Task: estimate the r2SCAN result for NaPd6Si4 in P-6m2, hexagonal.
Answer: density of states at the Fermi level 0.27 per eV per atom

Q: What does r2SCAN give for Sr2MgAg3Sn4 in P-4m2, tetragonal?
A: The ε2 at 0.5 eV excluding the intraband (Drude) term is 53, the ε2 at 0.75 eV excluding the intraband (Drude) term is 28, the ε2 at 1 eV excluding the intraband (Drude) term is 23, the ε2 at 1.25 eV excluding the intraband (Drude) term is 16, the ε2 at 1.5 eV excluding the intraband (Drude) term is 11 and the ε2 at 2 eV excluding the intraband (Drude) term is 10.

Q: What does r2SCAN+rVV10 shifted to the HSE06 gap give for C8H8HgN4S2 in Fdd2, orthorhombic?
A: The RI at 589 nm (along a) is 1.86, the refractive index along the b axis at 589 nm is 1.99 and the refractive index n in the crystallographic c direction at λ = 589 nm is 1.89.

Q: What does r2SCAN give for CsPaOsO6 in Imma, orthorhombic?
A: The ⟨q_Bader⟩(Cs) is 0.91 e, the ⟨q_Bader⟩(Pa) is 2.99 e, the ⟨q_Bader⟩(Os) is 2.65 e and the ⟨q_Bader⟩(O) is -1.09 e.

Q: What does r2SCAN give for Sc5Bi3 in Pnma, orthorhombic?
A: The bandgap calculated with spin–orbit coupling (SOC) is 0.00 eV.

Task: estimate the r2SCAN result for Sc3AuGe3 in C2/m.
Answer: shortest Ge–Ge distance 2.46 Å, dNN(Au–Ge) 2.52 Å and dNN(Sc–Ge) 2.79 Å

Q: What does r2SCAN give for Cu5ZnAl in Cmcm, orthorhombic?
A: The intensity reflection coefficient at 450 nm is 49 %, the intensity reflection coefficient at 550 nm is 72 %, the intensity reflection coefficient at 633 nm is 79 % and the intensity reflection coefficient at 650 nm is 80 %.

Q: What does HSE06 give for RbGeP in Cm?
A: The theoretical energy gap is 2.64 eV.

Q: What does r2SCAN give for HfPtCuGa in F-43m, cubic?
A: The ⟨q_Bader⟩(Hf) is 1.73 e, the ⟨q_Bader⟩(Pt) is -1.69 e, the ⟨q_Bader⟩(Cu) is -0.29 e and the ⟨q_Bader⟩(Ga) is 0.24 e.

Task: estimate the r2SCAN result for the 121Sb Mössbauer resonance in Y4AlSbS9 in Aea2, orthorhombic.
Answer: Sb Mössbauer isomer shift with respect to InSb -4.59 mm/s, quadrupole coupling eQV_zz at the Sb site 11.30 mm/s, main component Vzz of the EFG tensor at Sb -25.8 ×10²¹ V/m² and ηQ(Sb) 0.65

Task: estimate the r2SCAN result for MnZr2Se4 in C2/m, monoclinic (remark: metallic, and in good metals electrons carry most of the heat).
Answer: B/G ratio 1.64, longitudinal sound velocity 4.40 km/s, transverse acoustic velocity 2.55 km/s, average sound velocity 2.83 km/s, θD 300 K and minimum lattice contribution to the thermal conductivity 0.67 W/m·K

Q: What does r2SCAN give for SrY5Mg6 in Immm, orthorhombic?
A: The shear modulus G is 22.9 GPa, the Young's modulus of elasticity is 57.6 GPa, the Poisson coefficient is 0.26, the density ρ is 3.23 g/cm^3, the bulk modulus under hydrostatic loading is 39.2 GPa and the universal anisotropy index A^U is 2.7.

Task: estimate the r2SCAN+rVV10 result for C6H4Br2O in P21/c, monoclinic.
Answer: bromine 4p occupation number per atom 5.0 and VBM-referenced center of mass of the occupied Br 4p partial DOS -2.20 eV

Q: What does r2SCAN give for GaAs in P42/mnm, tetragonal?
A: The electronic band gap at the r2SCAN level without SOC is 1.01 eV.
Experimentally, GaAs (sphalerite, F-43m) has a band gap of 1.42 eV (298 K).

Task: estimate the r2SCAN+U+rVV10 shifted to the HSE06 gap result for TlMnFeCl6 in P312, trigonal.
Answer: theoretical excess of the optical onset over the energy gap 0.08 eV, threshold energy for direct absorption of 10 per micrometer 2.95 eV, direct optical absorption coefficient α at λ = 589 nm 1.1 per μm and photovoltaic efficiency limit of a 0.5 μm film from direct optical transitions 19.2 %

Q: What does r2SCAN give for Re3B in Cmcm, orthorhombic?
A: The Fermi-level DOS projected onto Re 5d orbitals (per eV per Re atom) is 0.67 and the Fermi-level DOS projected onto B 2p orbitals (per eV per B atom) is 0.092.

Q: What does HSE06 give for Ca2YBiO6 in R-3, rhombohedral?
A: The theoretical energy gap is 3.95 eV.

Q: What does r2SCAN give for CaAsN in P21/m, monoclinic?
A: The Fermi-level DOS projected onto Ca 3d orbitals (per eV per Ca atom) is 0.004, the Fermi-level DOS projected onto As 4s orbitals (per eV per As atom) is 0.004, the Fermi-level DOS projected onto As 4p orbitals (per eV per As atom) is 0.037 and the Fermi-level DOS projected onto N 2p orbitals (per eV per N atom) is 0.010.

Q: What does r2SCAN+rVV10 give for EuCd2Sb2 in P-3m1, trigonal?
A: The ε2 at 3 eV excluding the intraband (Drude) term is 22 and the ε2 at 5 eV excluding the intraband (Drude) term is 8.3.

Q: What does r2SCAN give for Sr(N3)2 in Fddd, orthorhombic?
A: The stiffness coefficient c44 is 18.2 GPa, the stiffness coefficient c55 is 13.1 GPa and the stiffness coefficient c66 is 30.9 GPa.

Q: What does r2SCAN give for Ag12Zn3Al in P4/mmm?
A: The formation energy per atom is -0.01 eV atom⁻¹.

Task: estimate the r2SCAN result for SnVS2 in R-3m, rhombohedral.
Answer: d ln μ/d ln V of the magnetic moment μ 0.75 and bulk modulus under hydrostatic loading 60.7 GPa

Q: What does r2SCAN+rVV10 give for RbNa3Ag2Sb2 in Pm?
A: The formation energy per atom is -0.39 eV atom⁻¹.

Q: What does r2SCAN give for CaAg4Au8 in I4/mmm, tetragonal?
A: The L* is 88, the CIELAB a* is -1, the CIELAB b* (+ yellow, − blue) is 21 and the C* is 21.

Q: What does r2SCAN+rVV10 give for SrIn2Cl8 in P2/c?
A: The ⟨q_Bader⟩(Sr) is 1.65 e, the ⟨q_Bader⟩(In) is 1.69 e and the ⟨q_Bader⟩(Cl) is -0.63 e.

Q: What does r2SCAN give for CsZnH3 in P21/c?
A: The distance to the convex hull is 0.0 meV atom⁻¹, the E_coh is 2.08 eV atom⁻¹ and the density ρ is 3.34 g/cm^3.

Q: What does r2SCAN give for Pd8Ga2Al in C2/m, monoclinic?
A: The formation energy per atom is -0.56 eV atom⁻¹.

Task: estimate the r2SCAN+rVV10 result for CsCdInTe3 in C2/c.
Answer: distance to the convex hull 0.0 meV atom⁻¹, E_coh 2.83 eV atom⁻¹, density ρ 5.12 g/cm^3 and formation enthalpy with spin-orbit coupling -0.783 eV atom⁻¹
Experimentally, it has a density of 5.195 g/cm³ (monoclinic).

Q: What does r2SCAN give for Hf6CoSi2 in P-62m, hexagonal?
A: The intensity reflection coefficient at 450 nm is 49 %, the intensity reflection coefficient at 550 nm is 51 %, the intensity reflection coefficient at 633 nm is 53 % and the intensity reflection coefficient at 650 nm is 54 %.

Task: estimate the r2SCAN result for La2Te4SO14 in P-1.
Answer: tellurium 5p occupation number per atom 1.9, VBM-referenced center of mass of the occupied Te 5p partial DOS -3.97 eV, sulfur 3p occupation number per atom 1.2, VBM-referenced center of mass of the occupied S 3p partial DOS -6.01 eV, oxygen 2p occupation number per atom 4.9 and VBM-referenced center of mass of the occupied O 2p partial DOS -2.41 eV

Task: estimate the HSE06 result for SnNb3(PO4)6 in R3, rhombohedral.
Answer: theoretical energy gap 1.05 eV

Q: What does r2SCAN+rVV10 give for In2USnCl8 in P-1, triclinic?
A: The Bader volume averaged over In sites is 33.6 Å^3, the Bader volume averaged over U sites is 19.1 Å^3, the Bader volume averaged over Sn sites is 21.9 Å^3 and the Bader volume averaged over Cl sites is 31.8 Å^3.